Computed values

At the r2SCAN+rVV10 level, C2/m As2Te3 (100) on an Ima2 Ca2Al2O5 (110) substrate shows an interfacial work of separation of 0.31 J m⁻², a shortest interatomic distance across the interface of 2.71 Å and an interface dipole (ID) of 0.10 eV.

According to HSE06, Se-for-Ge/Si substitution at the PtSi(110)/Si0.5Ge0.5(111) heterointerface (1.25 × 10¹⁴ atoms per square centimeter) (remark: the Fermi level reaches a band edge; an idealized interface; the same calculation in r2SCAN failed its lab check) has an electron barrier change due to interface doping, ΦBn(doped) − ΦBn(clean) of -0.23 eV.

According to r2SCAN+rVV10 with HSE06 band edges, HfSe2 on GaSe has a CBO (HfSe2 − GaSe) of -1.372 eV.

According to r2SCAN with HSE06's opening, the amorphous SiO2/largely crystalline HfO2 stack with an Pm–Mg oxide layer, 75% Pm and 25% Mg (remark: a learned potential made the glass; 4f levels left out) has a calculated slab band-gap energy of 4.930 eV.

According to r2SCAN, Se in place of As at the interface of Pd(001) on GaAs(001) (1.56×10¹⁴ per cm²) (remark: a lone dopant may differ; an idealized interface; this method failed its lab check on Si and Ge) has an electron barrier change due to interface doping, ΦBn(doped) − ΦBn(clean) of -0.16 eV.

At the r2SCAN with HSE06 band edges level, crystalline Al3Ta on amorphous ZrO2 with 7 O/nm² between them (remark: a learned potential made the glass; doubtful) shows a p-type Schottky barrier of 4.243 eV.

At the r2SCAN+rVV10 level, Pm-3m Ni3Si(100) on R-3m NaN3(01-12) shows a shortest interatomic distance across the interface of 1.95 Å and an interface dipole (ID) of 2.07 eV.

At the r2SCAN+rVV10 level, Pca21 ZrO2 (210) on a R-3m LiCoO2 (0001) substrate shows an interfacial work of separation of 2.17 J m⁻², a shortest interatomic distance across the interface of 1.80 Å and an interface dipole (ID) of 3.23 eV.

According to r2SCAN, ScIr2 on SiGe(110) has an interfacial energy of -0.16 J m⁻².

At the r2SCAN with HSE06 band edges level, Zr3Au on AlGaN2(0001) (remark: this method failed its lab check) shows an n-type Schottky barrier of 0.49 eV and a p-type Schottky barrier of 3.69 eV.

According to r2SCAN, O solute in Cu at 600 K has a grain boundary segregation free energy of -0.838 eV, a strongest segregation energy of -1.205 eV and a lattice volume expansion per solute atom of 11.531 Å³.

At the r2SCAN level, an AlLuO3 gate dielectric on 4H-SiC (remark: a learned potential made the glass) shows a dielectric film density of 6.543 g/cm3 and a gate dielectric optical permittivity ε_opt of 3.216.

According to r2SCAN+rVV10 with HSE06 band edges, P6/mmm YSi2 (11-20) on R-3m CuGaO2 (01-12) (remark: this method failed a lab check: a barrier's change between two metals on one substrate) has an n-type Schottky barrier of 0.54 eV and a p-type Schottky barrier of 1.90 eV.

At the r2SCAN+rVV10 level, F-43m GaP(110) on F-43m AlAs(110) shows an interfacial work of separation of 2.00 J m⁻², a shortest interatomic distance across the interface of 2.37 Å and an interface dipole (ID) of 0.15 eV.

At the r2SCAN+rVV10 level, Pmc21 AlGaN2 (010) on an Im-3m Mo (100) substrate (remark: this method missed its lab check) shows an out-of-plane electronic dielectric constant of the film of 4.76.

At the r2SCAN+rVV10 with HSE06 band edges level, the Fd-3m Ge (111)/I-42d AgAlSe2 (110) heterojunction shows a VBO (Ge − AgAlSe2) of 1.32 eV and a CBO (Ge − AgAlSe2) of -0.32 eV.

According to r2SCAN with HSE06's opening, the amorphous-SiO2/mostly crystalline HfO2 interface with an oxide layer of Ga and In in a 50:50 ratio at a dose of 10.9×10¹⁴ cations per cm² (remark: a learned potential made the glass; this method failed its lab check) has a calculated slab band-gap energy of 3.867 eV.

According to HSE06, In in place of Si at the interface of TiSi(101) on Si(001) (1.69×10¹⁴ per cm²) (remark: an idealized interface; the same calculation in r2SCAN failed its lab check) has an E(Si site, interior of Si) − E(main interface site) of 1.25 eV, an energy for Si-site substitution in the third atomic layer of Si with respect to the main interfacial site of 0.89 eV, an energy with respect to the main interfacial site when replacing Si in the first atomic layer of silicon of 0.16 eV, a relative energy E_rel at the silicon site in the 1st atomic plane of TiSi (main interface site taken as zero) of 0.00 eV and an energy at the Si site in bulk TiSi relative to the main interface site of 1.80 eV.

According to r2SCAN+rVV10, Fm-3m Pt(111) on C2/m As2Te3(100) (remark: this method failed a lab check: work of separation) has an interfacial work of separation of 2.03 J m⁻².

According to HSE06+SOC, the In0.0625Al0.9375As0.4375Sb0.5625/CdSe interface, (110) orientation, at the in-plane lattice constant of CdSe (remark: this method failed a lab check: barrier for electrons) has a CBO (CdSe − In0.0625Al0.9375As0.4375Sb0.5625) of -1.118 eV.

At the r2SCAN+rVV10 level, Cu3Au (111) on an Al-terminated LiAlO2 (101) substrate shows an interfacial distance of 1.63 Å.

At the r2SCAN+rVV10 level, P41212 Ti5Si4 (001) on a P-421m BaS3 (001) substrate shows a shortest interatomic distance across the interface of 2.32 Å and an interface dipole (ID) of -0.93 eV.

According to r2SCAN+rVV10 with HSE06 band edges, Fm-3m NdSb (100) on P63/m LaBr3 (11-20) (remark: this method failed a lab check: a barrier's change between two metals on one substrate; 4f levels left out) has an n-type Schottky barrier of 1.18 eV and a p-type Schottky barrier of 3.22 eV.

At the r2SCAN level, Mn solute in W at 400 K shows a grain boundary segregation free energy of -0.735 eV, a strongest segregation energy of -1.089 eV and a lattice volume expansion per solute atom of -2.238 Å³.